Computed values

ZrZn3 in P6_3/mmc, hexagonal, Zn_Zr (q = 0), 24-atom simulation cell, Zn-rich chemical potentials | PET-MAD-S 1.6 (machine-learned potential) | ΔEf: 0.62 eV
Zn4HfSnO8 in P2/m, monoclinic, H_i (q = 0), 28-atom supercell, referenced to the pure elements | MACE-MPA-0 (machine-learned potential) | ΔEf: -0.42 eV
Ag2Zn7 in P-31m, trigonal, Va_Ag (q = 0), 27-atom simulation cell, Zn-rich chemical potentials | PET-OMat-S (machine-learned potential) | ΔEf: 0.45 eV
ZrTiIr2Co2Zn2 in P-4m2, tetragonal, Va_Zn (q = 0) (site 2 of 2), 32-atom supercell, referenced to the pure elements | vdW-DF2 (remark: doubtful: it includes the strain energy of another functional's geometry) | ΔEf: 0.85 eV
Ti2Ir9Ni in P4/mmm, neutral Ir-on-Ti antisite, 48-atom cell, from the pure elements | PBEsol | ΔEf: 2.90 eV
Zr2Cu2Si2AsP in P4mm, tetragonal, Cu_i (q = 0), 32-atom supercell, referenced to the pure elements | r2SCAN+SOC (remark: doubtful: it includes the strain energy of another functional's geometry) | ΔEf: 1.30 eV
VNCl4 in P-1, triclinic, N_i (q = 0), 36-atom supercell, referenced to the pure elements | MACE-MPA-0+D3(BJ) (machine-learned potential) | ΔEf: 0.89 eV
Ag6TaNbS8 in P-4m2, tetragonal, Va_S (q = 0) (next to 3 Ag and 1 Nb), 32-atom supercell, referenced to the pure elements | HSE06 (remark: doubtful: it includes the strain energy of another functional's geometry) | ΔEf: 2.49 eV
Ba2CuGeSi2 in Fmmm, orthorhombic, Va_Si (q = 0), 24-atom supercell, referenced to the pure elements | PBEsol | ΔEf: 1.96 eV
Ni8In2Bi in P4/mmm, tetragonal, Ni_In (q = 0), 44-atom supercell, referenced to the pure elements | r2SCAN+rVV10 | ΔEf: 0.66 eV
Sc4C2SbP in P-6m2, neutral Sb-on-P antisite, 32-atom cell, from the pure elements | HSE06 (remark: doubtful: it includes the strain energy of another functional's geometry) | ΔEf: 1.29 eV
SrAu2AgZn2 in P-3m1, trigonal, Va_Sr (q = 0), 36-atom supercell, referenced to the pure elements | vdW-DF2 (remark: doubtful: it includes the strain energy of another functional's geometry) | ΔEf: 2.47 eV
CaMg6Cu6 in P6/mmm, hexagonal, Va_Mg (q = 0) (12-fold site), 39-atom supercell, referenced to the pure elements | PBEsol (remark: doubtful) | ΔEf: 0.18 eV
HfZrTi4N6 in P3m1, trigonal, N_i (q = 0), 48-atom supercell, referenced to the pure elements | PBEsol | ΔEf: 4.03 eV
Pt7ZnSi2 in I4/mmm, tetragonal, Si_i (q = 0), 30-atom supercell, referenced to the pure elements | r2SCAN | ΔEf: 0.74 eV
Bi2InSe4I in C2/m, monoclinic, Bi_i (q = 0), 24-atom supercell, referenced to the pure elements | PBEsol | ΔEf: 1.71 eV
InGaSTe in Pm, neutral Ga-on-In antisite (next to 1 In and 3 S), 32-atom cell, from the pure elements | PBEsol+D3(BJ) (remark: doubtful: it includes the strain energy of another functional's geometry) | ΔEf: 0.02 eV
La2RhNi3Si4 in P-4m2, tetragonal, Va_Si (q = 0) (site 1 of 3), 30-atom supercell, referenced to the pure elements | r2SCAN+rVV10 | ΔEf: 2.41 eV
Ba3Pd4Au4 in I-42m, tetragonal, Au_Pd (q = 0), 33-atom supercell, referenced to the pure elements | SevenNet-l3i5 (machine-learned potential) | ΔEf: -0.19 eV
In3GaAlSb5 in Imm2, orthorhombic, Va_Sb (q = 0) (site 4 of 5), 30-atom supercell, referenced to the pure elements | PBEsol | ΔEf: 2.30 eV
YAu2Al2 in I4/mmm, tetragonal, Va_Y (q = 0), 25-atom supercell, referenced to the pure elements | PBEsol | ΔEf: 3.86 eV
Ti2IrGe2 in P4/mnc, tetragonal, H_i (q = 0), 40-atom supercell, referenced to the pure elements | optB88-vdW (remark: doubtful: it includes the strain energy of another functional's geometry) | ΔEf: 0.14 eV
Sb3Se4, Va_Se (q = 0) (6-fold site) in a sheet, 28-atom simulation cell, Sb-rich chemical potentials | HSE06 (remark: doubtful: it includes the strain energy of another functional's geometry) | ΔEf: -1.42 eV
BaMgBiH in P3m1, trigonal, Bi_i (q = 0), 32-atom supercell, referenced to the pure elements | PET-OMat-S (machine-learned potential) | ΔEf: 2.85 eV